According to r2SCAN, Sc12Pt6Bi (space group Im-3) has a Bi 6p electron count per atom (filled states) of 4.1 and a bismuth 6p band centre (filled states only, Fermi level at zero) of -3.49 eV.
According to r2SCAN+rVV10, Cs5Nb2S4Cl9 (space group Immm) has a 44 component of the elastic stiffness tensor in Voigt notation of 13.6 GPa, a 55 component of the elastic stiffness tensor in Voigt notation of 5.8 GPa and a 66 component of the elastic stiffness tensor in Voigt notation of 6.3 GPa.